Simulation summary

We ran DD-RSH-CAM on interstitial Au in α-quartz GeO2 [P3121] and found that its minimum Au–O interatomic distance in charge state +4 is 1.91 Å, its minimum Au–O interatomic distance in charge state +3 is 1.90 Å, its minimum Au–O interatomic distance in charge state +2 is 2.02 Å, its minimum Au–O interatomic distance in charge state +1 is 2.05 Å and its minimum Au–Ge interatomic distance in charge state -1 is 2.29 Å.